Simulation summary

We ran r2SCAN on WNbLiO6 [R3] and found that its ρ is 6.01 g cm⁻³, its energy relative to competing phases is 12 meV per atom and its crystal binding energy relative to isolated atoms is 6.24 eV per atom. When CuLi6Si2 [R-3m] is calculated with r2SCAN, the ρ is 1.86 g cm⁻³, the energy relative to competing phases is 57 meV per atom, the crystal binding energy relative to isolated atoms is 2.73 eV per atom and the total DOS at the Fermi energy is 0.23 per eV per atom. We ran r2SCAN on tetratin triphosphide [R-3m] and found that its ρ is 5.78 g cm⁻³, its energy relative to competing phases is 14 meV per atom, its crystal binding energy relative to isolated atoms is 3.32 eV per atom and its total DOS at the Fermi energy is 0.24 per eV per atom. Experimentally, Sn4P3 (R-3m) has a density of 5.87 g/cm³ (As3Sn4 type, X-ray diffraction). When PtGeTe [Pca21] is calculated with r2SCAN, the ρ is 10.48 g cm⁻³, the energy relative to competing phases is 14 meV per atom and the crystal binding energy relative to isolated atoms is 4.44 eV per atom. We ran r2SCAN on MnMoN2 [P63/mmc] and found that its ρ is 7.44 g cm⁻³, its energy relative to competing phases is -54 meV per atom and its crystal binding energy relative to isolated atoms is 5.25 eV per atom. When MAX-phase GaTi2C is calculated with PBEsol, the ρ is 5.52 g cm⁻³ and the total DOS at the Fermi energy is 0.32 per eV per atom. We ran r2SCAN on Nb3CuB4 [Pmmm] and found that its ρ is 7.53 g cm⁻³ and its total DOS at the Fermi energy is 0.373 per eV per atom. We ran r2SCAN on MgPb3O4 [P63/m] and found that its ρ is 6.88 g cm⁻³ and its crystal binding energy relative to isolated atoms is 4.33 eV per atom. We ran r2SCAN on MgAg5Zn4 [C2/m] and found that its ρ is 8.40 g cm⁻³, its energy relative to competing phases is 37 meV per atom, its crystal binding energy relative to isolated atoms is 2.25 eV per atom and its total DOS at the Fermi energy is 0.27 per eV per atom. When zinc ultraphosphate [P21/c] is calculated with r2SCAN, the ρ is 2.93 g cm⁻³, the energy relative to competing phases is -6 meV per atom and the crystal binding energy relative to isolated atoms is 5.07 eV per atom. When CaBe2Cl6 [Cm] is calculated with r2SCAN+rVV10, the ρ is 1.86 g cm⁻³, the energy relative to competing phases is 134 meV per atom and the crystal binding energy relative to isolated atoms is 3.93 eV per atom. When AlTiOs2 [Fm-3m] is calculated with r2SCAN, the ρ is 13.42 g cm⁻³, the energy relative to competing phases is -10 meV per atom, the crystal binding energy relative to isolated atoms is 6.79 eV per atom and the total DOS at the Fermi energy is 0.62 per eV per atom. We ran r2SCAN on PtMgLa [P-62m] and found that its ρ is 8.43 g cm⁻³, its energy relative to competing phases is -33 meV per atom, its crystal binding energy relative to isolated atoms is 4.73 eV per atom and its total DOS at the Fermi energy is 0.79 per eV per atom. When Mg2BaGe2 [I4/mmm] is calculated with r2SCAN, the ρ is 4.45 g cm⁻³, the energy relative to competing phases is -13 meV per atom, the crystal binding energy relative to isolated atoms is 3.20 eV per atom and the total DOS at the Fermi energy is 0.18 per eV per atom. We ran r2SCAN on Rh2LaSi2 [I4/mmm] and found that its ρ is 7.55 g cm⁻³ and its total DOS at the Fermi energy is 0.49 per eV per atom. When In7Ta4F24 [P-1] is calculated with r2SCAN+rVV10, the ρ is 5.62 g cm⁻³, the energy relative to competing phases is 41 meV per atom, the crystal binding energy relative to isolated atoms is 4.92 eV per atom and the total DOS at the Fermi energy is 0.06 per eV per atom. When Na5LiB2P4 [P-1] is calculated with r2SCAN+rVV10, the ρ is 1.76 g cm⁻³, the energy relative to competing phases is 36 meV per atom and the crystal binding energy relative to isolated atoms is 3.32 eV per atom. We ran r2SCAN on Al2CuP5 [Pmn21] and found that its ρ is 3.01 g cm⁻³, its energy relative to competing phases is 70 meV per atom and its crystal binding energy relative to isolated atoms is 3.88 eV per atom. We ran r2SCAN on Heusler SnTiRu2 [Fm-3m] and found that its ρ is 10.02 g cm⁻³, its energy relative to competing phases is -137 meV per atom and its crystal binding energy relative to isolated atoms is 5.78 eV per atom. We ran r2SCAN+rVV10 on BeIrRuB2 [I4mm] and found that its ρ is 11.15 g cm⁻³, its energy relative to competing phases is 65 meV per atom, its crystal binding energy relative to isolated atoms is 6.53 eV per atom and its total DOS at the Fermi energy is 0.19 per eV per atom. We ran vdW-DF3-opt2 on InOCl [Pmmn] and found that its ρ is 4.70 g cm⁻³ and its energy relative to competing phases is -4 meV per atom. In experiments on InOCl (Pmmn), the density is 4.64 g/cm³. We ran r2SCAN on Co2H [Pn-3m] and found that its ρ is 8.02 g cm⁻³, its energy relative to competing phases is 216 meV per atom, its crystal binding energy relative to isolated atoms is 3.71 eV per atom and its total DOS at the Fermi energy is 0.67 per eV per atom. We ran r2SCAN on rock-salt sodium bromide and found that its ρ is 3.25 g cm⁻³, its energy relative to competing phases is -449 meV per atom and its crystal binding energy relative to isolated atoms is 3.01 eV per atom. As measured, it has a density of 3.203 g/cm³ (cubic, 298 K) and a cohesive energy of 3.01 eV per atom (heats of formation). When NaKSO4 [Cmcm] is calculated with r2SCAN, the ρ is 2.64 g cm⁻³ and the crystal binding energy relative to isolated atoms is 4.31 eV per atom. When In3AuBa [I4mm] is calculated with r2SCAN+rVV10, the ρ is 8.26 g cm⁻³, the energy relative to competing phases is -21 meV per atom, the crystal binding energy relative to isolated atoms is 3.41 eV per atom and the total DOS at the Fermi energy is 0.37 per eV per atom. We ran r2SCAN on barium squarate [I-4m2] and found that its ρ is 2.90 g cm⁻³, its energy relative to competing phases is 416 meV per atom and its crystal binding energy relative to isolated atoms is 6.05 eV per atom. We ran r2SCAN on Al2GaZr [I4/mmm] and found that its ρ is 5.19 g cm⁻³, its energy relative to competing phases is 3 meV per atom, its crystal binding energy relative to isolated atoms is 4.47 eV per atom and its total DOS at the Fermi energy is 0.23 per eV per atom. When IrSbS [Pca21] is calculated with r2SCAN+rVV10, the ρ is 10.36 g cm⁻³, the energy relative to competing phases is -117 meV per atom and the crystal binding energy relative to isolated atoms is 5.09 eV per atom. Experiment gives IrSbS (tolovkite, P213) a density of 10.5 g/cm³ (calculated from X-ray cell). We ran r2SCAN+rVV10 on Ca2AcCu3O6 [P4/mmm] and found that its ρ is 6.56 g cm⁻³, its energy relative to competing phases is 61 meV per atom, its crystal binding energy relative to isolated atoms is 5.30 eV per atom and its total DOS at the Fermi energy is 0.13 per eV per atom. When HfTiTcB2 [Pmc21] is calculated with r2SCAN, the ρ is 9.55 g cm⁻³, the energy relative to competing phases is 26 meV per atom, the crystal binding energy relative to isolated atoms is 6.80 eV per atom and the total DOS at the Fermi energy is 0.23 per eV per atom. When AsTeI [P21/m] is calculated with r2SCAN+D4, the ρ is 5.46 g cm⁻³ and the energy relative to competing phases is -30 meV per atom. We ran rev-vdW-DF2 on hafnium tritelluride [C2/m] and found that its ρ is 8.12 g cm⁻³, its energy relative to competing phases is 205 meV per atom and its total DOS at the Fermi energy is 0.29 per eV per atom.